Relaxed structures from a DFT study of the ligand transfer F* + SiI(CH3)3 → I* + SiF(CH3)3, which hands I to a top Li atom (originally bonded to 5 F) on LiF(100)

They can include metastable forms and reference structures, such as a clean host or a free molecule. Learned potentials proposed many of the starting structures, and made any amorphous part.

A slab (C3F75H9ILi75Si), relaxed in r2SCAN+rVV10 with the first 60 atoms held:
164
Lattice="11.5842 0 0 -5.4514 10.2214 0 0 0 27.5" pbc="T T F"
F 0 0 6
F 2.726 0.682 6
F 5.452 1.363 6
F 8.177 2.044 6
F -0.681 2.726 6
F 2.045 3.407 6
F 4.77 4.088 6
F 7.496 4.77 6
F -1.363 5.451 6
F 1.363 6.133 6
F 4.089 6.814 6
F 6.814 7.496 6
F -2.044 8.177 6
F 0.682 8.859 6
F 3.407 9.54 6
Li 7.155 0.34 6.057
Li 9.881 1.022 6.057
Li 1.022 1.703 6.057
Li 3.748 2.385 6.057
Li 6.473 3.066 6.057
Li 9.199 3.748 6.057
Li 0.341 4.429 6.057
Li 3.066 5.111 6.057
Li 5.792 5.792 6.057
Li -3.066 6.473 6.057
Li -0.341 7.155 6.058
Li 2.385 7.836 6.057
Li 5.111 8.518 6.057
Li -3.748 9.199 6.057
Li -1.022 9.881 6.057
Li 0 0 7.998
F 7.155 0.341 8.009
Li 2.725 0.681 7.998
F 9.881 1.022 8.008
Li 5.451 1.363 7.999
F 1.023 1.704 8.008
Li 8.177 2.044 7.998
F 3.748 2.385 8.009
Li -0.682 2.725 7.998
F 6.474 3.067 8.008
Li 2.044 3.407 7.998
F 9.2 3.748 8.008
Li 4.77 4.088 7.998
F 0.341 4.429 8.008
Li 7.495 4.77 7.998
F 3.067 5.111 8.009
Li -1.363 5.451 7.998
F 5.793 5.792 8.008
Li 1.363 6.133 7.998
F -3.066 6.474 8.008
Li 4.088 6.814 7.998
F -0.34 7.155 8.008
Li 6.814 7.495 7.998
F 2.385 7.837 8.009
Li -2.045 8.177 7.998
F 5.111 8.518 8.008
Li 0.681 8.858 7.998
F -3.747 9.199 8.008
Li 3.407 9.54 7.998
F -1.022 9.881 8.008
F 0 0 9.992
Li 7.155 0.34 9.992
F 2.726 0.682 9.993
Li 9.88 1.022 9.991
F 5.45 1.362 9.992
Li 1.023 1.705 9.991
F 8.177 2.043 9.991
Li 3.748 2.386 9.993
F -0.68 2.726 9.991
Li 6.473 3.067 9.993
F 2.045 3.408 9.993
Li 9.2 3.748 9.992
F 4.769 4.089 9.993
Li 0.34 4.431 9.994
F 7.496 4.771 9.993
Li 3.067 5.111 9.993
F -1.362 5.453 9.994
Li 5.792 5.792 9.995
F 1.363 6.133 9.994
Li -3.066 6.474 9.995
F 4.088 6.814 9.993
Li -0.341 7.154 9.995
F 6.815 7.496 9.994
Li 2.385 7.835 9.994
F -2.044 8.177 9.994
Li 5.111 8.516 9.992
F 0.682 8.858 9.995
Li -3.747 9.197 9.993
F 3.406 9.54 9.992
Li -1.023 9.879 9.995
Li 0.001 0.003 11.981
F 7.155 0.339 11.979
Li 2.727 0.682 11.987
F 9.879 1.022 11.975
Li 5.452 1.364 11.987
F 1.022 1.705 11.976
Li 8.175 2.046 11.986
F 3.747 2.386 11.979
Li -0.681 2.728 11.985
F 6.471 3.06 11.972
Li 2.046 3.41 11.988
F 9.204 3.743 11.972
Li 4.774 4.09 11.991
F 0.342 4.43 11.98
Li 7.497 4.772 11.987
F 3.066 5.112 11.981
Li -1.367 5.454 11.995
F 5.789 5.795 11.98
Li 1.362 6.132 11.992
F -3.065 6.478 11.985
Li 4.09 6.811 11.992
F -0.34 7.155 11.983
Li 6.818 7.491 11.993
F 2.386 7.836 11.982
Li -2.045 8.171 11.994
F 5.108 8.519 11.973
Li 0.68 8.857 11.991
F -3.747 9.201 11.979
Li 3.404 9.54 11.984
F -1.022 9.879 11.98
Li 7.154 0.341 13.93
Li 9.875 1.028 13.921
Li 1.025 1.712 13.921
Li 3.75 2.387 13.931
Li 6.474 3.067 13.929
Li 9.198 3.749 13.925
Li 0.338 4.431 13.933
F 7.497 4.752 13.941
Li 3.068 5.108 13.934
Li -0.344 7.151 13.939
Li 2.38 7.837 13.933
Li 5.107 8.523 13.901
Li -3.731 9.194 13.922
Li -1.019 9.884 13.928
F 11.575 0.006 13.982
F 2.724 0.684 13.987
F 5.451 1.362 13.99
F 8.178 2.04 13.99
F -0.681 2.724 13.99
F 2.043 3.407 13.991
F 4.769 4.088 13.99
F -1.36 5.447 13.989
Li 5.805 5.783 13.951
F 1.365 6.133 13.994
Li -3.072 6.465 13.978
F 4.09 6.817 14
F 6.804 7.511 13.989
F -2.042 8.181 14.001
F 0.682 8.86 13.995
F 3.409 9.539 13.994
H -4.615 9.682 16.022
H 4.706 7.634 16.288
H -3.052 9.046 16.577
C -4.044 9.367 16.898
I 7.622 5.826 17.224
C 4.826 7.955 17.325
H 4.367 8.943 17.432
H 1.531 0.023 17.539
Si 6.62 8.029 17.818
H 4.275 7.253 17.952
C 6.811 8.22 19.66
H -3.721 8.243 19.948
H 6.35 9.159 19.981
H 6.329 7.402 20.198

A slab (F74ILi75), relaxed in r2SCAN+rVV10 with the first 60 atoms held:
150
Lattice="11.5842 0 0 -5.4514 10.2214 0 0 0 27.5" pbc="T T F"
F 0 0 6
F 2.726 0.682 6
F 5.452 1.363 6
F 8.177 2.044 6
F -0.681 2.726 6
F 2.045 3.407 6
F 4.77 4.088 6
F 7.496 4.77 6
F -1.363 5.451 6
F 1.363 6.133 6
F 4.089 6.814 6
F 6.814 7.496 6
F -2.044 8.177 6
F 0.682 8.859 6
F 3.407 9.54 6
Li 7.155 0.34 6.057
Li 9.881 1.022 6.057
Li 1.022 1.703 6.057
Li 3.748 2.385 6.057
Li 6.473 3.066 6.057
Li 9.199 3.748 6.058
Li 0.341 4.429 6.057
Li 3.066 5.111 6.057
Li 5.792 5.792 6.057
Li -3.066 6.473 6.057
Li -0.341 7.155 6.058
Li 2.385 7.836 6.057
Li 5.111 8.518 6.057
Li -3.748 9.199 6.057
Li -1.022 9.881 6.058
Li 0 0 7.998
F 7.155 0.341 8.009
Li 2.725 0.681 7.998
F 9.881 1.022 8.008
Li 5.451 1.363 7.999
F 1.023 1.704 8.008
Li 8.177 2.044 7.998
F 3.748 2.385 8.009
Li -0.682 2.725 7.998
F 6.474 3.067 8.008
Li 2.044 3.407 7.998
F 9.2 3.748 8.008
Li 4.77 4.088 7.998
F 0.341 4.429 8.008
Li 7.495 4.77 7.998
F 3.067 5.111 8.009
Li -1.363 5.451 7.998
F 5.793 5.792 8.008
Li 1.363 6.133 7.998
F -3.066 6.474 8.008
Li 4.088 6.814 7.998
F -0.34 7.155 8.008
Li 6.814 7.495 7.998
F 2.385 7.837 8.009
Li -2.045 8.177 7.998
F 5.111 8.518 8.008
Li 0.681 8.858 7.998
F -3.747 9.199 8.008
Li 3.407 9.54 7.998
F -1.022 9.881 8.008
F 4.079 6.824 9.948
Li 7.156 0.351 10.005
F 2.72 0.68 9.999
Li 9.872 1.025 10.005
F 5.452 1.358 9.998
Li 1.024 1.703 9.989
F 8.181 2.033 9.998
Li 3.759 2.389 10.005
F -0.677 2.721 9.997
Li 6.474 3.065 10.004
F 2.043 3.411 9.994
Li 9.196 3.744 10.002
F 4.763 4.091 9.982
Li 0.337 4.432 9.999
F 7.505 4.769 9.985
Li 3.063 5.092 9.978
F -1.356 5.455 10
Li 5.817 5.777 9.975
F 1.365 6.14 9.996
Li -3.07 6.472 10.004
Li -0.346 7.154 10
F 6.812 7.503 9.989
Li 2.372 7.846 9.978
F -2.043 8.179 10.001
Li 5.126 8.526 9.978
F 0.684 8.858 10.004
Li -3.748 9.189 10.005
F 3.409 9.53 10.006
Li -1.029 9.892 9.998
F 6.127 10.215 10.002
Li 4.12 6.784 11.789
F 5.765 5.817 11.911
Li 0.017 0.016 11.973
F 7.161 0.32 12.008
Li 2.732 0.693 12.002
F 9.883 0.992 12.004
Li 5.457 1.415 12.019
F 1.02 1.701 11.97
Li 8.154 2.064 12.023
F 3.741 2.4 11.987
Li -0.685 2.724 11.993
F 6.477 3.064 11.959
Li 2.044 3.386 11.969
F 9.226 3.732 11.972
Li 4.824 4.121 12.021
F 0.359 4.441 11.993
Li 7.463 4.754 12.004
F 3.064 5.155 11.984
Li -1.368 5.443 11.997
Li 1.372 6.137 11.992
F -3.063 6.485 11.985
F -0.323 7.165 12.001
Li 6.789 7.434 12.036
F 2.419 7.82 12.015
Li -2.063 8.179 11.996
F 5.093 8.478 12.025
Li 0.642 8.89 11.971
F -3.771 9.186 12.006
Li 3.411 9.529 12.005
F -1.036 9.888 11.983
Li 1.034 1.705 13.948
F 4.691 4.233 13.902
F 7.603 4.755 13.887
Li 2.957 4.911 13.927
Li 2.177 7.961 13.923
Li 5.246 8.688 13.943
F 0.028 0.038 13.995
Li 7.113 0.391 13.972
F 2.729 0.683 13.988
Li 9.889 1.067 13.965
F 5.444 1.388 13.989
F 8.198 1.986 14.002
Li 3.786 2.402 13.994
F -0.685 2.726 13.982
F 2.002 3.369 13.978
Li 9.203 3.734 13.974
Li 0.306 4.4 13.954
F -1.304 5.469 13.988
F 1.515 6.181 14.025
Li -3.044 6.446 13.957
Li -0.395 7.172 13.957
F -2.082 8.169 13.992
F 0.619 8.893 13.994
Li -3.715 9.214 13.966
F 3.449 9.371 14.038
Li -1.047 9.918 13.957
F 6.68 7.437 14.057
Li 6.51 3.039 14.313
Li 6.064 5.543 14.517
I 6.135 4.213 16.881

A slab (C3F75H9ILi75Si), relaxed in r2SCAN+rVV10 with the first 60 atoms held:
164
Lattice="11.5842 0 0 -5.4514 10.2214 0 0 0 27.5" pbc="T T F"
F 0 0 6
F 2.726 0.682 6
F 5.452 1.363 6
F 8.177 2.044 6
F -0.681 2.726 6
F 2.045 3.407 6
F 4.77 4.088 6
F 7.496 4.77 6
F -1.363 5.451 6
F 1.363 6.133 6
F 4.089 6.814 6
F 6.814 7.496 6
F -2.044 8.177 6
F 0.682 8.859 6
F 3.407 9.54 6
Li 7.155 0.34 6.057
Li 9.881 1.022 6.057
Li 1.022 1.703 6.057
Li 3.748 2.385 6.057
Li 6.473 3.066 6.057
Li 9.199 3.748 6.058
Li 0.341 4.429 6.057
Li 3.066 5.111 6.057
Li 5.792 5.792 6.057
Li -3.066 6.473 6.057
Li -0.341 7.155 6.058
Li 2.385 7.836 6.057
Li 5.111 8.518 6.057
Li -3.748 9.199 6.057
Li -1.022 9.881 6.058
Li 0 0 7.998
F 7.155 0.341 8.009
Li 2.725 0.681 7.998
F 9.881 1.022 8.008
Li 5.451 1.363 7.999
F 1.023 1.704 8.008
Li 8.177 2.044 7.998
F 3.748 2.385 8.009
Li -0.682 2.725 7.998
F 6.474 3.067 8.008
Li 2.044 3.407 7.998
F 9.2 3.748 8.008
Li 4.77 4.088 7.998
F 0.341 4.429 8.008
Li 7.495 4.77 7.998
F 3.067 5.111 8.009
Li -1.363 5.451 7.998
F 5.793 5.792 8.008
Li 1.363 6.133 7.998
F -3.066 6.474 8.008
Li 4.088 6.814 7.998
F -0.34 7.155 8.008
Li 6.814 7.495 7.998
F 2.385 7.837 8.009
Li -2.045 8.177 7.998
F 5.111 8.518 8.008
Li 0.681 8.858 7.998
F -3.747 9.199 8.008
Li 3.407 9.54 7.998
F -1.022 9.881 8.008
Li 7.156 0.343 9.995
F 2.723 0.684 9.987
Li 9.879 1.023 9.995
F 5.45 1.365 9.987
Li 1.022 1.704 9.993
F 8.178 2.042 9.987
Li 3.75 2.385 9.995
F -0.678 2.724 9.986
Li 6.473 3.067 9.997
F 2.051 3.415 9.997
Li 9.201 3.748 9.992
F 4.767 4.101 10.001
Li 0.339 4.432 9.998
F 7.489 4.775 9.997
Li 3.06 5.099 9.99
F -1.36 5.452 9.989
Li 5.806 5.785 9.991
F 1.376 6.136 10.002
Li -3.066 6.476 10.003
F 4.088 6.814 9.978
Li -0.343 7.152 9.998
F 6.803 7.493 10.002
Li 2.374 7.843 9.989
F -2.046 8.177 9.989
Li 5.119 8.529 9.991
F 0.69 8.854 9.996
Li -3.746 9.196 9.997
F 3.409 9.528 10.001
Li -1.026 9.879 9.993
F 6.128 10.214 9.996
Li 4.091 6.815 11.848
Li 0.002 0.005 11.988
F 7.149 0.337 11.968
Li 2.723 0.681 11.982
F 9.886 1.022 11.968
Li 5.451 1.366 11.977
F 1.023 1.704 11.97
Li 8.179 2.048 11.98
F 3.742 2.386 11.97
Li -0.681 2.727 11.984
F 6.475 3.064 11.964
Li 2.042 3.402 11.989
F 9.204 3.742 11.962
Li 4.772 4.098 12.018
F 0.35 4.422 11.967
Li 7.509 4.776 11.999
F 3.086 5.143 12.039
Li -1.373 5.454 11.991
F 5.756 5.812 12.034
Li 1.369 6.133 12.017
F -3.066 6.47 11.975
F -0.336 7.163 11.969
Li 6.819 7.486 12.022
F 2.418 7.817 12.038
Li -2.054 8.165 11.994
F 5.088 8.489 12.029
Li 0.675 8.861 11.988
F -3.751 9.208 11.969
Li 3.408 9.535 12.013
F -1.023 9.884 11.963
Li 7.158 0.368 13.924
Li 9.866 1.053 13.926
Li 1.02 1.704 13.934
Li 3.764 2.361 13.925
Li 6.477 3.045 13.922
Li 9.201 3.754 13.932
Li 0.31 4.426 13.922
Li -0.367 7.131 13.92
F 6.826 7.521 13.939
Li -3.728 9.19 13.919
F 3.399 9.575 13.95
Li -1.022 9.888 13.907
F 0.018 0.04 13.986
F 2.738 0.679 13.978
F 5.455 1.356 13.973
F 8.174 2.045 13.972
F -0.691 2.729 13.978
F 2.022 3.371 13.992
F 4.774 4.053 13.955
F 7.518 4.727 13.962
F -1.347 5.44 13.952
F 1.335 6.125 13.957
F -2.027 8.197 13.974
Li 5.195 8.665 14.032
F 0.649 8.88 13.994
Li 2.983 4.965 14.053
Li 5.95 5.712 14.059
Li -3.044 6.47 14.075
Li 2.241 7.921 14.052
I 4.099 6.826 15.903
F -3.05 6.449 16.051
H -3.137 9.675 16.148
H -0.533 8.237 16.357
H -4.654 8.851 16.588
C -3.632 9.067 16.909
H -0.352 6.757 17.308
Si -2.716 7.491 17.259
C -0.873 7.716 17.256
H -3.697 9.679 17.812
H -0.549 8.309 18.115
H 7.171 6.499 18.731
C -3.337 6.669 18.798
H -2.851 5.704 18.957
H -3.149 7.287 19.679

A slab (C3F75H9ILi75Si), relaxed in r2SCAN+rVV10 with the first 60 atoms held:
164
Lattice="11.5842 0 0 -5.4514 10.2214 0 0 0 27.5" pbc="T T F"
F 0 0 6
F 2.726 0.682 6
F 5.452 1.363 6
F 8.177 2.044 6
F -0.681 2.726 6
F 2.045 3.407 6
F 4.77 4.088 6
F 7.496 4.77 6
F -1.363 5.451 6
F 1.363 6.133 6
F 4.089 6.814 6
F 6.814 7.496 6
F -2.044 8.177 6
F 0.682 8.859 6
F 3.407 9.54 6
Li 7.155 0.34 6.057
Li 9.881 1.022 6.057
Li 1.022 1.703 6.057
Li 3.748 2.385 6.057
Li 6.473 3.066 6.057
Li 9.199 3.748 6.058
Li 0.341 4.429 6.057
Li 3.066 5.111 6.057
Li 5.792 5.792 6.057
Li -3.066 6.473 6.057
Li -0.341 7.155 6.058
Li 2.385 7.836 6.057
Li 5.111 8.518 6.057
Li -3.748 9.199 6.057
Li -1.022 9.881 6.058
Li 0 0 7.998
F 7.155 0.341 8.009
Li 2.725 0.681 7.998
F 9.881 1.022 8.008
Li 5.451 1.363 7.999
F 1.023 1.704 8.008
Li 8.177 2.044 7.998
F 3.748 2.385 8.009
Li -0.682 2.725 7.998
F 6.474 3.067 8.008
Li 2.044 3.407 7.998
F 9.2 3.748 8.008
Li 4.77 4.088 7.998
F 0.341 4.429 8.008
Li 7.495 4.77 7.998
F 3.067 5.111 8.009
Li -1.363 5.451 7.998
F 5.793 5.792 8.008
Li 1.363 6.133 7.998
F -3.066 6.474 8.008
Li 4.088 6.814 7.998
F -0.34 7.155 8.008
Li 6.814 7.495 7.998
F 2.385 7.837 8.009
Li -2.045 8.177 7.998
F 5.111 8.518 8.008
Li 0.681 8.858 7.998
F -3.747 9.199 8.008
Li 3.407 9.54 7.998
F -1.022 9.881 8.008
Li 7.156 0.342 9.996
F 2.724 0.683 9.987
Li 9.88 1.022 9.997
F 5.451 1.365 9.989
Li 1.023 1.702 9.993
F 8.177 2.043 9.987
Li 3.749 2.382 9.998
F -0.679 2.726 9.986
Li 6.471 3.065 9.996
F 2.05 3.418 9.997
Li 9.201 3.747 9.992
F 4.767 4.1 10.001
Li 0.34 4.431 9.997
F 7.489 4.773 9.996
Li 3.06 5.099 9.989
F -1.36 5.451 9.989
Li 5.805 5.786 9.991
F 1.375 6.136 10.003
Li -3.066 6.478 9.998
F 4.087 6.813 9.977
Li -0.343 7.155 10
F 6.803 7.492 10
Li 2.373 7.844 9.99
F -2.046 8.177 9.989
Li 5.119 8.529 9.99
F 0.688 8.854 9.998
Li -3.745 9.198 10.002
F 3.409 9.527 10.001
Li -1.026 9.881 9.995
F 6.128 10.214 9.996
Li 4.091 6.812 11.846
F 7.15 0.337 11.969
Li 2.718 0.667 11.997
F 9.881 1.026 11.964
Li 5.448 1.361 11.983
F 1.024 1.712 11.961
Li 8.179 2.044 11.98
F 3.743 2.388 11.97
Li -0.682 2.724 11.981
F 6.479 3.068 11.969
Li 2.043 3.402 11.987
F 9.203 3.746 11.966
Li 4.769 4.094 12.015
F 0.345 4.425 11.973
Li 7.502 4.768 11.989
F 3.085 5.142 12.04
Li -1.363 5.453 11.982
F 5.758 5.806 12.029
Li 1.368 6.135 12.017
F -3.064 6.464 11.967
F -0.338 7.159 11.969
Li 6.819 7.506 12.018
F 2.418 7.815 12.039
Li -2.061 8.187 11.997
F 5.087 8.483 12.028
Li 0.672 8.862 11.991
F -3.749 9.204 11.972
Li 3.41 9.535 12.014
F -1.022 9.884 11.968
Li -5.436 10.219 11.992
F 0.002 0.053 13.944
Li 7.154 0.365 13.927
Li 9.864 1.045 13.921
Li 1.028 1.698 13.902
Li 3.768 2.356 13.923
Li 6.475 3.042 13.927
Li 9.201 3.748 13.927
Li 0.308 4.431 13.929
Li -3.047 6.493 13.931
Li -0.365 7.146 13.927
F 6.833 7.481 13.93
Li -1.034 9.879 13.933
F 2.742 0.696 13.974
F 5.458 1.359 13.977
F 8.175 2.049 13.975
F -0.69 2.735 13.983
F 2.02 3.371 14
F 4.776 4.055 13.954
F 7.529 4.745 13.986
F -1.369 5.45 13.976
Li 5.942 5.711 14.042
F 1.33 6.124 13.957
Li 2.241 7.923 14.048
F -2.026 8.169 13.969
Li 5.217 8.66 14.027
F 0.651 8.88 13.99
F 3.399 9.573 13.955
Li 2.981 4.963 14.052
Li -3.718 9.193 14.1
I 4.097 6.822 15.898
F -3.935 9.237 16.083
H -0.598 1.403 16.237
H 4.787 10.051 16.603
H 2.328 1.86 16.725
C 10.922 0.599 16.973
Si -4.447 10.102 17.366
C 2.277 1.211 17.603
H 3.271 0.788 17.766
H 10.482 1.02 17.882
H 2.038 1.841 18.463
H 6.339 8.104 18.542
C -4.532 8.899 18.771
H -3.56 8.44 18.96
H -4.857 9.388 19.692
